Substitutional sulfur on the oxygen site (site 3 of 3) in monoclinic Sr2Ir3O8 (space group C2/m, monoclinic) (1 in every 16 substituted) was studied in GGA-PBEsol, where its N(E) within ~0.4 eV of E_F equals 0.489 states/eV per atom, its spin polarization ratio near the Fermi energy equals -0.80 %, its total magnetization of the cell equals 0.490 μB and its largest atomic spin magnetic moment equals 0.105 μB.
A neutral vacancy on the selenium sublattice in rhombohedral PtBi2Se (space group R-3m, rhombohedral) (28-atom host supercell) was studied in r²SCAN, where its N(E) within ~0.4 eV of E_F equals 0.476 states/eV per atom.
Within HSE, substitutional carbon on the hydrogen site (9-fold site) in hexagonal PuH3 (space group P6_3/mmc, hexagonal) (dopant: C, 5.56%) (remark: not the ground state) is found to have a N(E) within ~0.4 eV of E_F of 0.018 states/eV per atom, a total magnetization of the cell of 27 μB and a largest atomic spin magnetic moment of 4.146 μB.
Within r²SCAN, substitutional antimony on the germanium site in tetragonal Au3Cu2Ge (space group P4/mmm, tetragonal) (1 in every 4 substituted) (remark: doubtful) is found to have a N(E) within ~0.4 eV of E_F of 0.327 states/eV per atom.
tetragonal Ta8Rh (space group I4/mmm, tetragonal) was studied in r²SCAN, where its N(E) within ~0.4 eV of E_F equals 0.877 states/eV per atom.
Au substituting for Hf (6-fold site) in Hf3Ge2 (space group P4/mbm) (1 in 18) was studied in OFR2, where its N(E) within ~0.4 eV of E_F equals 0.583 states/eV per atom.
Pd4Zn2GaSn (space group P4/mmm) was studied in HSE, where its N(E) within ~0.4 eV of E_F equals 0.296 states/eV per atom.
Substitutional ruthenium on the rhodium site in rhombohedral Rh2AgSn4 (space group R-3m, rhombohedral) (1 in every 8 substituted) was studied in r2SCAN+rVV10, where its N(E) within ~0.4 eV of E_F equals 0.416 states/eV per atom.